When the (110) face of SrLi₂SiTe₄ (I4̄2m) is calculated with DFT-r2SCAN, the γ_surf is 0.33 J m⁻².